DFT-LDA predicts that perovskite SrTiO<sub>3</sub> with 1 In and 1 Ta both substituting for Ti per 4 formula units (most stable configuration found, fully relaxed, P1 symmetry, pseudocubic a ≤ b ≤ c) (remark: not checked against measurements; the cell is polar, so this may be a frozen ferroelectric's response; omits the quantum motion that keeps real SrTiO3 non-polar; includes local shifts around the defects) has an ionic polarization calculated from formal charges of 6.7 μC/cm2.
r²SCAN+rVV10 predicts that anatase TiO2 with 1 Be for Ti and 1 interstitial Be in 8 formula units (lowest arrangement found, stress-free, space group P1, the ideal anatase cell's axes a ≤ b) (remark: not checked against measurements; the cell is polar, so this may be a frozen ferroelectric's response; includes local shifts around the defects) has an ionic polarization calculated from formal charges of 19.0 μC/cm2.
DFT-LDA predicts that TiO<sub>2</sub>:Sn (rutile, 5 Sn_Ti in 8 f.u.) (single SQS, zero stress, space group Imm2, ideal rutile axes with a ≤ b) (remark: not checked against measurements; the cell is polar, so this may be a frozen ferroelectric's response; undoped rutile TiO2 comes out much too soft; includes local shifts around the defects) has an ionic polarization calculated from formal charges of 4.4 μC/cm2.
DFT-LDA gives anatase TiO2 with 1 Be for Ti and 1 O vacancy in 16 formula units (lowest arrangement found, stress-free, space group P1, the ideal anatase cell's axes a ≤ b) (remark: not checked against measurements; the cell is polar, so this may be a frozen ferroelectric's response; includes local shifts around the defects) an ionic polarization calculated from formal charges of 6.0 μC/cm2.
GGA-PBEsol gives a rutile TiO<sub>2</sub> supercell (8 formula units) containing 1 oxygen vacancy and 2 Al substituting for Ti ((110) film commensurately strained to a MoO<sub>2</sub> substrate, minimum-energy configuration among those examined, P1, ideal rutile axes ordered a ≤ b) (remark: not checked against measurements; the cell is polar, so this may be a frozen ferroelectric's response; undoped rutile TiO2 comes out much too soft; includes local shifts around the defects) an ionic polarization calculated from formal charges of 11.6 μC/cm2.
r²SCAN+rVV10 predicts that rutile TiO2 with 1 Sn for Ti in 8 formula units ((101) film clamped to the lattice of SnO2, space group P1, the ideal rutile cell's axes) (remark: not checked against measurements; for one orientation of the dopants; the cell is polar, so this may be a frozen ferroelectric's response; undoped rutile TiO2 comes out much too soft; includes local shifts around the defects) has an ionic polarization calculated from formal charges of 6.5 μC/cm2.
GGA-PBEsol gives an anatase cell of 8 TiO<sub>2</sub> units with boron replacing 1 of the titanium atoms and 1 H in the interstices (lowest-energy config. found, stress σ = 0, s.g. P1, ideal anatase axes a ≤ b) (remark: not checked against measurements; the cell is polar, so this may be a frozen ferroelectric's response; includes local shifts around the defects) an ionic polarization calculated from formal charges of 26.1 μC/cm2.
r²SCAN+rVV10 gives perovskite-type CaTiO<sub>3</sub> with 1 Mg on the Ti sublattice and 1 vacancy on the O sublattice per 8 formula units (most stable configuration found, fully relaxed, P1 symmetry, pseudocubic a ≤ b ≤ c) (remark: not checked against measurements; the cell is polar, so this may be a frozen ferroelectric's response; includes local shifts around the defects) an ionic polarization calculated from formal charges of 6.8 μC/cm2.
r²SCAN+rVV10 gives KTaO<sub>3</sub> perovskite ((001)-oriented film under -1% biaxial strain, space group P4mm, pseudocubic setting with a ≤ b) (remark: not checked against measurements; functionals disagree on how polar it is; the cell is polar, so this may be a frozen ferroelectric's response; the soft mode is very sensitive to the pseudopotentials) an ionic polarization calculated from formal charges of 7.5 μC/cm2.
GGA-PBEsol gives a rutile TiO<sub>2</sub> supercell (16 formula units) with 1 Al and 1 P substituting for Ti atoms (lowest-energy configuration found, relaxed to zero stress, space group P1, parent rutile axes with a ≤ b) (remark: not checked against measurements; the rutile cell can't hold a distortion that may lower it; the cell is polar, so this may be a frozen ferroelectric's response; undoped rutile TiO2 comes out much too soft; includes local shifts around the defects) an ionic polarization calculated from formal charges of 14.9 μC/cm2.
r²SCAN+rVV10 predicts that the 16-formula-unit anatase TiO<sub>2</sub> cell containing 2 Nd_Ti and 1 oxygen vacancy (V_O) (lowest-energy config. found, stress σ = 0, s.g. P1, ideal anatase axes a ≤ b) (remark: not checked against measurements; the cell is polar, so this may be a frozen ferroelectric's response; includes local shifts around the defects) has an ionic polarization calculated from formal charges of 8.1 μC/cm2.
GGA-PBEsol predicts that a perovskite cell of 4 SrTiO<sub>3</sub> units with 3 of its strontium atoms replaced by barium (lowest arrangement found, (001) film at -1% biaxial strain, space group Pm, pseudocubic axes a ≤ b) (remark: not checked against measurements; functionals give different space groups; for one orientation of the dopants; the cell is polar, so this may be a frozen ferroelectric's response; omits the quantum motion that keeps real SrTiO3 non-polar; includes local shifts around the defects) has an ionic polarization calculated from formal charges of 20.9 μC/cm2.
DFT-LDA predicts that Ruddlesden-Popper Sr3Ti2O7 with 2 La for Sr and 2 Na for Sr in 2 formula units (lowest arrangement found, stress-free, space group Cc, the ideal Ruddlesden-Popper cell's axes a ≤ b) (remark: not checked against measurements; the cell is polar, so this may be a frozen ferroelectric's response; includes local shifts around the defects) has an ionic polarization calculated from formal charges of 11.9 μC/cm2.
DFT-LDA gives anatase TiO2 with 1 Be for Ti and 2 F for O in 16 formula units (lowest arrangement found, stress-free, space group P1, the ideal anatase cell's axes a ≤ b) (remark: not checked against measurements; the cell is polar, so this may be a frozen ferroelectric's response; includes local shifts around the defects) an ionic polarization calculated from formal charges of 4.0 μC/cm2.
r²SCAN+rVV10 gives anatase TiO<sub>2</sub> co-doped with 1 Dy on Ti and 1 F on O sites per 8 formula units (lowest-energy configuration found, zero stress, space group Cm, ideal anatase axes with a ≤ b) (remark: not checked against measurements; the anatase cell is probably only metastable; the cell is polar, so this may be a frozen ferroelectric's response; includes local shifts around the defects) an ionic polarization calculated from formal charges of 5.1 μC/cm2.
r²SCAN+rVV10 gives SrTiO<sub>3</sub> perovskite ((111) film at +3% biaxial strain, space group Cc, pseudocubic axes a ≤ b ≤ c) (remark: not checked against measurements; the cell is polar, so this may be a frozen ferroelectric's response; omits the quantum motion that keeps real SrTiO3 non-polar) an ionic polarization calculated from formal charges of 25.6 μC/cm2.